interstitial chlorine just below the tungsten (100) surface, most stable subsurface site at depths of 2.15 to 4.3 Å, 1.2 Cl per nm²; rev-vdW-DF2; height of Cl above the clean surface's top atoms -4.02 Å; distance from Cl to the nearest W 2.18 Å; Bader charge of Cl -0.95 e
transition state for diffusion of Cl into the Al-terminated θ-CuAl2(001) surface, Cl areal density 1.4 nm⁻², path endpoints: lowest-energy subsurface sites ≤ 2.15 Å and 2.15–5 Å deep; rev-vdW-DF2; height of Cl above the clean surface's top atoms -2.48 Å; distance from Cl to the nearest Al 2.27 Å; Bader charge of Cl -1.12 e